Calculated properties

r2SCAN+rVV10 gives tetragonal Mg₃AuAg₂ (space group P4/mmm) (remark: doubtful: it includes the strain energy of another functional's geometry) a heat of formation of -0.35 eV/atom.
SevenNet-l3i5 (machine-learned potential) gives hexagonal MoRu₃ (space group P6₃/mmc) a V/N of 14.4 Å^3/atom.
r2SCAN gives hexagonal VAu₃ (101̄0) (space group P6₃/mmc) (9.9 Å thin film) (remark: not the ground state; doubtful: it includes the strain energy of another functional's geometry) an E_surf of 0.91 J/m^2.
mBEEF gives monoclinic Ti₃VC₂N₂ (010) (space group C2/m) (7.5 Å thin film) a work function Φ of 3.75 eV.
rVV10 predicts that a 2D form of monoclinic Hf₂ZrTaS₈ (space group C2/m) (2-layer) has a DOS within ~0.2 eV of EF of 0.401 states/eV per atom.
PBEsol predicts that a hafnium substitutional on niobium (Hf_Nb) in rhombohedral Nb₂Zn₃Ga (space group R3̄m) (1/8 substitution) has a substitutional energy of -0.23 eV.
HSE06 gives hexagonal Sc₆Sb₂P (space group P6̄2m) a DOS within ~0.4 eV of EF of 0.760 states/eV per atom.
PBEsol gives a silver substitutional on cadmium (Ag_Cd) in trigonal MgCdZn₂S₄ (space group P3m1) (1/4 substitution) a substitutional energy of 1.71 eV.
HSE06 gives tetragonal Mg₅PdAg₄ (110) (space group P4/mmm) (9.2 Å thin film) (remark: doubtful: it includes the strain energy of another functional's geometry) an E_surf of 0.96 J/m^2.
PBEsol+DMFT gives a film, in (112̄0) orientation, of RuB (ruthenium monoboride) (t ≈ 7 Å, outermost Ru atoms replaced with Os) a calculated band-gap energy of 0.00 eV.
r2SCAN predicts that orthorhombic MgZrNi₂ (010) (space group Amm2) (5.0 Å thin film) has a calculated band-gap energy of 0.00 eV.
PET-OMAD-S (machine-learned potential) gives tetragonal ordered Mg₀.₅Zn₀.₅Sc (space group P4mm) a V/N of 20.5 Å^3/atom.
r2SCAN+D3(BJ) predicts that monoclinic HfTiS₃Se (space group Pm) has a V/N of 21.4 Å^3/atom.
r2SCAN gives orthorhombic MgPd₂As (001) (space group Pnma) (11.2 Å thin film) a DOS within ~0.2 eV of EF of 0.446 states/eV per atom.
LDA gives the (110) surface of half-Heusler HfRhAs (space group F-43m) (8.5 Å film) a work function Φ of 4.27 eV.
r2SCAN predicts that orthorhombic HfTaSi (space group Fmmm) has a V/N of 17.7 Å^3/atom.
r2SCAN predicts that an antimony substitutional on magnesium (Sb_Mg) in monoclinic MgZn₂Te₃ (space group P2₁) (1/4 substitution) has an a-axis length of 6.332 Å, a cell parameter along the b axis of 6.209 Å, a c of 9.838 Å, an average distance from the dopant site to its 4 nearest neighbors of 3.069 Å and a ΔV_atom/V_atom of 1.504 %.
vdW-DF3-opt1 gives a mercury substitutional on copper (Hg_Cu) (site 1 of 2) in orthorhombic Cu₃PSe₄ (copper selenophosphate) (space group Pmn2₁) (1/12 substitution) (remark: doubtful: it includes the strain energy of another functional's geometry) a substitutional energy of 0.78 eV.
PBEsol predicts that monoclinic Be₂Zn₂Te₃S (space group Cm) has a compression modulus of 59 GPa.
r2SCAN gives orthorhombic Sr₂ZnPAs (space group Cmc2₁) an electron effective mass m* of 0.18 m₀.
r2SCAN predicts that trigonal InAlPSb (space group P3m1) has an a-axis length of 4.263 Å and a c of 6.990 Å.
PBEsol gives a zinc substitutional on gallium (Zn_Ga) in trigonal GaAl₅As₂Sb₄ (space group P3m1) (1/4 substitution) (remark: doubtful: the moment doesn't fit the electron count, so bands are partly filled on this k-mesh) a calculated HOMO-LUMO gap of 0.000 eV.
LDA predicts that rhombohedral YNi₄ZnSn₂ (112̄0) (space group R3̄m) (6.3 Å thin film) (remark: doubtful: it includes the strain energy of another functional's geometry) has an E_surf of 1.80 J/m^2.
r2SCAN gives trigonal Pd₄Cu₃Ga₂ (space group P3̄m1) a heat of formation of -0.42 eV/atom.
r2SCAN gives a vanadium substitutional on tungsten in cubic W₃Ag (space group Pm3̄m) (1/24 substitution) a DOS within ~0.4 eV of EF of 0.588 states/eV per atom.
Hartree-Fock gives Cu substituting for Mn (next to 3 Br and 3 Cl) in Mn2Cl2BrI (space group Cm) (1 in 8) a total spin moment ms of the cell of 4 Bohr magnetons and a maximum local spin moment of 4.791 Bohr magnetons.
r2SCAN predicts that the (10-10) surface of Zr2V3Pt (space group P63/mmc) (8.8 Å film) has an E_surf of 2.42 J/m^2.
r2SCAN+rVV10 predicts that a phosphorus substitutional on oxygen (P_O) in ilmenite-type LN (space group R3̄) (1/24 substitution) has a total spin moment ms of the cell of 1 Bohr magnetons and a maximum local spin moment of 0.434 Bohr magnetons.
PBEsol gives Ti2NbSb (space group P4/mmm) a compression modulus of 140 GPa.
HISS gives a carbon substitutional on nitrogen (C_N) (site 3 of 3) in hexagonal Hf₂MoN₃ (space group P6̄m2) (1/24 substitution) a DOS within ~0.4 eV of EF of 0.353 states/eV per atom.
HSE12 predicts that tetragonal SrPdAgGe₂ (space group I4̄m2) has a DOS within ~0.4 eV of EF of 0.328 states/eV per atom.
HSE06+D3 predicts that a sheet of Ag2TeI6 (space group P-31m) (1 layer) has an IP of 6.56 eV.